First-principles data

## InGaNAs (R3m), +2.4% biaxial strain in the (0001) plane
GGA-PBE results
a: 3.802 Å
c: 19.49 Å
density: 5.583 g cm⁻³
average nearest-neighbor distance ⟨dNN⟩: 2.277 Å
distance from arsenic to the closest atom in its first coordination shell: 2.507 Å
distance from arsenic to the furthest atom in its first coordination sphere: 2.570 Å